| compound | space group | system | functional | remark | interaction energy of the pair (negative for attraction) [eV] |
|---|---|---|---|---|---|
| LaMo11Ir4 | Immm | two dopants in close proximity | r²SCAN+SOC | doubtful: it includes the strain energy of another functional's geometry | -0.750 |
| Ti13Mo13Si2C24 | P1 | far configuration | r²SCAN+SOC | doubtful: it includes the strain energy of another functional's geometry | -1.486 |
| Ta6VMo5C2N6 | P4mm | dopant pair: middle | PET-OMAD-S (machine-learned potential) | - | -0.026 |
| VIn7Se8 | P-6m2 | two dopants in close proximity | r²SCAN0 | doubtful: it includes the strain energy of another functional's geometry | 2.787 |
| In2Ta2CO7 | P1 | far configuration | r²SCAN | doubtful: the reference from which the result counts may be unsound | -0.532 |
| Pt3BSi8P6 | P1 | far configuration | r²SCAN+rVV10 | - | 0.697 |
| ZrSc7Pt4Zn2 | Cm | middle pair | HISS | doubtful: it includes the strain energy of another functional's geometry | -0.230 |
| Ta2Mo2SSe6I | Pm | close pair | HSE03 | doubtful: it includes the strain energy of another functional's geometry | 0.225 |
| Sr4Zn3SF13 | P-62m | dopant pair: middle | MACE-MPA-0 (machine-learned potential) | doubtful: the cell's symmetry or starting geometry may have kept it from a lower structure | 0.382 |
| Cd3Zn13Au2Se12Te6 | Cm | middle pair | HSE06 | doubtful: it includes the strain energy of another functional's geometry | -0.317 |
| ZrAl8B18 | R-3m | far configuration | r²SCAN | doubtful | -0.143 |
| Sc7TaPt2Pd4Zn2 | Cm | two dopants in close proximity | PET-MAD-S 1.6 (machine-learned potential) | doubtful: the cells may differ in a second way, such as a distortion that only some of them made, so their differences needn't come from the stated change | -0.116 |
| TaMo11Ir4 | P1 | far pair | HSE06 | doubtful: it includes the strain energy of another functional's geometry | 0.098 |
| Ga8PGeAs5Sb | P1 | close pair | HSE06 | doubtful: it includes the strain energy of another functional's geometry | -0.073 |
| Al5SiAs2Sb4 | P1 | two dopants in close proximity | r²SCAN | doubtful: the reference from which the result counts may be unsound | 0.031 |
| ordered HfTa2.5Nb0.5C3 | R3m | dopant pair: middle | PET-OMAD-S (machine-learned potential) | - | 0.032 |